Computed values

According to r2SCAN+rVV10 shifted to the HSE06 gap, C₂₂H₂₂N₄ [P-1, No. 2] has a RI (long-wavelength limit) of 1.80, an ion-clamped dielectric constant of 3.24, a n(589 nm) of 1.85, a zero-frequency electronic birefringence Δn(0) of 0.354, a Δn(589 nm) of 0.403 and an Abbe number (νd) of 23.
According to r2SCAN shifted to the HSE06 gap, Nd₆N₃S₄Cl [Pnma, No. 62] has a RI (long-wavelength limit) of 2.50, an ion-clamped dielectric constant of 6.25, a n(589 nm) of 2.74, a zero-frequency electronic birefringence Δn(0) of 0.080, a Δn(589 nm) of 0.080 and a threshold energy for direct absorption of 1 per micrometer of 2.03 eV.
At the r2SCAN+rVV10 shifted to the HSE06 gap level, C₄H₁₀CaN₈O₆ [P-1, No. 2] shows a RI (long-wavelength limit) of 1.77, an ion-clamped dielectric constant of 3.12, a n(589 nm) of 1.84, a zero-frequency electronic birefringence Δn(0) of 0.515, a Δn(589 nm) of 0.661 and a threshold energy for direct absorption of 1 per micrometer of 2.93 eV.
At the r2SCAN shifted to the HSE06 gap level, Rb₃ReBr₂F₆ [C2/m, No. 12] shows a RI (long-wavelength limit) of 1.50, an ion-clamped dielectric constant of 2.24, a n(589 nm) of 1.51, a zero-frequency electronic birefringence Δn(0) of 0.034, a Δn(589 nm) of 0.031 and a threshold energy for direct absorption of 1 per micrometer of 3.60 eV.
According to r2SCAN+rVV10 shifted to the HSE06 gap, C₆H₄N₄O₃Zn [P2₁/c, No. 14] has a RI (long-wavelength limit) of 1.85, an ion-clamped dielectric constant of 3.41, a n(589 nm) of 1.90, a zero-frequency electronic birefringence Δn(0) of 0.414, a Δn(589 nm) of 0.455 and an Abbe number (νd) of 20.
According to r2SCAN+rVV10 shifted to the HSE06 gap, PuBr₃ [C2/m, No. 12] has a RI (long-wavelength limit) of 2.02, an ion-clamped dielectric constant of 4.08, a n(589 nm) of 2.08, a zero-frequency electronic birefringence Δn(0) of 0.123, a Δn(589 nm) of 0.148 and an Abbe number (νd) of 21.
At the r2SCAN shifted to the HSE06 gap level, YBi₃Mo₂O₁₂ [C2/c, No. 15] shows a RI (long-wavelength limit) of 2.25, an ion-clamped dielectric constant of 5.06, a n(589 nm) of 2.33, a zero-frequency electronic birefringence Δn(0) of 0.071, a Δn(589 nm) of 0.089 and an Abbe number (νd) of 20.
At the r2SCAN shifted to the HSE06 gap level, Al₂SnO(BO₃)₂ [R32, No. 155] shows a RI (long-wavelength limit) of 1.71, an ion-clamped dielectric constant of 2.92, a n(589 nm) of 1.74, a zero-frequency electronic birefringence Δn(0) of 0.057, a Δn(589 nm) of 0.067 and an Abbe number (νd) of 29.
At the r2SCAN+rVV10 shifted to the HSE06 gap level, Ba₆Hf₅S₁₆ [I4/mmm, No. 139] shows a RI (long-wavelength limit) of 2.66, an ion-clamped dielectric constant of 7.07, a n(589 nm) of 3.10, a zero-frequency electronic birefringence Δn(0) of 0.009, a Δn(589 nm) of 0.001 and a threshold energy for direct absorption of 1 per micrometer of 1.96 eV.
At the r2SCAN shifted to the HSE06 gap level, SrCe₂S₄ [I-42d, No. 122] shows a RI (long-wavelength limit) of 2.32, an ion-clamped dielectric constant of 5.39, a n(589 nm) of 2.40, a zero-frequency electronic birefringence Δn(0) of 0.012, a Δn(589 nm) of 0.012 and an Abbe number (νd) of 22.
According to r2SCAN shifted to the HSE06 gap, Ca₃Rh₂Ge₃O₁₂ garnet has a RI (long-wavelength limit) of 2.00, an ion-clamped dielectric constant of 4.02, a n(589 nm) of 2.06, an Abbe number (νd) of 25, a threshold energy for direct absorption of 1 per micrometer of 3.82 eV and a calculated offset of the absorption onset above the band gap of 0.13 eV.
According to r2SCAN shifted to the HSE06 gap, Ca₃MgSi₂O₈ [C2/c, No. 15] has a RI (long-wavelength limit) of 1.71, an ion-clamped dielectric constant of 2.93, a n(589 nm) of 1.73, a zero-frequency electronic birefringence Δn(0) of 0.018, a Δn(589 nm) of 0.018 and an Abbe number (νd) of 62. When Ca3MgSi2O8 (merwinite, P21/c) is measured, the refractive index is 1.711 (at 589 nm). When Ca3MgSi2O8 (merwinite, P21/c) is measured, the size of the birefringence is 0.016.
According to r2SCAN+rVV10 shifted to the HSE06 gap, Rb₃Ac₂US₆ [C2/m, No. 12] has a RI (long-wavelength limit) of 2.18, an ion-clamped dielectric constant of 4.75, a n(589 nm) of 1.96, a zero-frequency electronic birefringence Δn(0) of 0.181, a Δn(589 nm) of 0.113 and a threshold energy for direct absorption of 1 per micrometer of 1.29 eV.
At the r2SCAN+rVV10 shifted to the HSE06 gap level, RbTiSe₂S [P-1, No. 2] shows a RI (long-wavelength limit) of 2.66, an ion-clamped dielectric constant of 7.06, a n(589 nm) of 3.36, a zero-frequency electronic birefringence Δn(0) of 0.621, a Δn(589 nm) of 1.679 and a threshold energy for direct absorption of 1 per micrometer of 1.78 eV.
At the r2SCAN+rVV10 shifted to the HSE06 gap level, Cs₂MnSiSe₄ [Fddd, No. 70] shows a RI (long-wavelength limit) of 2.06, an ion-clamped dielectric constant of 4.23, a n(589 nm) of 2.14, a zero-frequency electronic birefringence Δn(0) of 0.115, a Δn(589 nm) of 0.134 and an Abbe number (νd) of 18.
According to r2SCAN shifted to the HSE06 gap, CsRb₂CdH₅ [I4/mcm, No. 140] has a RI (long-wavelength limit) of 1.72, an ion-clamped dielectric constant of 2.96, a n(589 nm) of 1.77, a zero-frequency electronic birefringence Δn(0) of 0.025, a Δn(589 nm) of 0.028 and an Abbe number (νd) of 21.
According to r2SCAN+rVV10 shifted to the HSE06 gap, PbGeI₄ [C2/m, No. 12] has a RI (long-wavelength limit) of 2.60, an ion-clamped dielectric constant of 6.74, a n(589 nm) of 2.84, a zero-frequency electronic birefringence Δn(0) of 0.087, a Δn(589 nm) of 0.126 and a threshold energy for direct absorption of 1 per micrometer of 2.97 eV.
At the r2SCAN+U shifted to the HSE06 gap level, KBa₄U₃O₁₂ [Im-3m, No. 229] shows a RI (long-wavelength limit) of 1.94, an ion-clamped dielectric constant of 3.78, a n(589 nm) of 1.98, an Abbe number (νd) of 38, a threshold energy for direct absorption of 1 per micrometer of 4.65 eV and a calculated offset of the absorption onset above the band gap of 0.82 eV.
According to r2SCAN+U shifted to the HSE06 gap, La₃Ti₄O₁₂ [Pnma, No. 62] has a RI (long-wavelength limit) of 3.47, an ion-clamped dielectric constant of 12.1, a n(589 nm) of 2.04, a zero-frequency electronic birefringence Δn(0) of 1.524, a Δn(589 nm) of 0.247 and a threshold energy for direct absorption of 1 per micrometer of 0.50 eV.
According to r2SCAN+U shifted to the HSE06 gap, Bi₁₂FeO₂₀ [I222, No. 23] has a RI (long-wavelength limit) of 2.34, an ion-clamped dielectric constant of 5.46, a n(589 nm) of 2.40, a zero-frequency electronic birefringence Δn(0) of 0.037, a Δn(589 nm) of 0.119 and a threshold energy for direct absorption of 1 per micrometer of 1.97 eV.
According to r2SCAN+rVV10 shifted to the HSE06 gap, Ag₂CdSBr₂ [Cmc2₁, No. 36] has a RI (long-wavelength limit) of 2.21, an ion-clamped dielectric constant of 4.90, a n(589 nm) of 2.35, a zero-frequency electronic birefringence Δn(0) of 0.106, a Δn(589 nm) of 0.142 and a threshold energy for direct absorption of 1 per micrometer of 2.48 eV.
At the r2SCAN shifted to the HSE06 gap + spin-orbit coupling level, PtGe2Te2Se2 [C2/m] shows a RI (long-wavelength limit) of 4.39, an ion-clamped dielectric constant of 19.3, a n(589 nm) of 4.38, a zero-frequency electronic birefringence Δn(0) of 1.422, a Δn(589 nm) of 0.990 and a threshold energy for direct absorption of 1 per micrometer of 0.50 eV.
According to r2SCAN+rVV10 shifted to the HSE06 gap, C₈H₉BrN₂O [P2₁, No. 4] has a RI (long-wavelength limit) of 1.77, an ion-clamped dielectric constant of 3.12, a n(589 nm) of 1.80, a zero-frequency electronic birefringence Δn(0) of 0.032, a Δn(589 nm) of 0.036 and an Abbe number (νd) of 29.
According to r2SCAN+U shifted to the HSE06 gap, BiMgCo3O8 [R-3m] has a RI (long-wavelength limit) of 2.54, an ion-clamped dielectric constant of 6.43, a n(589 nm) of 3.07, a zero-frequency electronic birefringence Δn(0) of 0.319, a Δn(589 nm) of 0.212 and a threshold energy for direct absorption of 1 per micrometer of 1.67 eV.
According to r2SCAN shifted to the HSE06 gap, SrGaPaO5 [C2/c] has a RI (long-wavelength limit) of 1.84, an ion-clamped dielectric constant of 3.37, a n(589 nm) of 1.86, a zero-frequency electronic birefringence Δn(0) of 0.027, a Δn(589 nm) of 0.029 and an Abbe number (νd) of 44.
According to r2SCAN shifted to the HSE06 gap + spin-orbit coupling, Rb3Pb2Br5Cl2 [I4/mmm] has a RI (long-wavelength limit) of 1.98, an ion-clamped dielectric constant of 3.93, a n(589 nm) of 2.15, a zero-frequency electronic birefringence Δn(0) of 0.142, a Δn(589 nm) of 0.221 and a threshold energy for direct absorption of 1 per micrometer of 1.66 eV.
According to r2SCAN+U shifted to the HSE06 gap, NiMnCr₂O₆ [R3, No. 146] has a RI (long-wavelength limit) of 2.44, an ion-clamped dielectric constant of 5.97, a n(589 nm) of 2.62, a zero-frequency electronic birefringence Δn(0) of 0.010, a Δn(589 nm) of 0.014 and an Abbe number (νd) of 8.4.
According to r2SCAN shifted to the HSE06 gap, BiScGeO₅ [C2/c, No. 15] has a RI (long-wavelength limit) of 2.10, an ion-clamped dielectric constant of 4.43, a n(589 nm) of 2.17, a zero-frequency electronic birefringence Δn(0) of 0.041, a Δn(589 nm) of 0.043 and an Abbe number (νd) of 24.
According to r2SCAN shifted to the HSE06 gap, Cu₂NiSnSe₄ [P1, No. 1] has a RI (long-wavelength limit) of 4.01, an ion-clamped dielectric constant of 16.0, a n(589 nm) of 2.77, a zero-frequency electronic birefringence Δn(0) of 0.227, a Δn(589 nm) of 0.148 and a threshold energy for direct absorption of 1 per micrometer of 1.05 eV.
At the r2SCAN+rVV10 shifted to the HSE06 gap level, CdInF₃ [C2/m, No. 12] shows a RI (long-wavelength limit) of 2.15, an ion-clamped dielectric constant of 4.61, a n(589 nm) of 2.49, a zero-frequency electronic birefringence Δn(0) of 0.554, a Δn(589 nm) of 0.978 and a threshold energy for direct absorption of 1 per micrometer of 2.28 eV.
At the r2SCAN shifted to the HSE06 gap level, Ba₃Sc₂PuO₉ [P-3m1, No. 164] shows a RI (long-wavelength limit) of 2.07, an ion-clamped dielectric constant of 4.29, a n(589 nm) of 2.13, a zero-frequency electronic birefringence Δn(0) of 0.029, a Δn(589 nm) of 0.042 and a threshold energy for direct absorption of 1 per micrometer of 2.78 eV.
According to r2SCAN+rVV10 shifted to the HSE06 gap, AlSe₂ [C2/m, No. 12] has a RI (long-wavelength limit) of 2.61, an ion-clamped dielectric constant of 6.82, a n(589 nm) of 2.88, a zero-frequency electronic birefringence Δn(0) of 0.398, a Δn(589 nm) of 0.593 and a threshold energy for direct absorption of 1 per micrometer of 2.34 eV.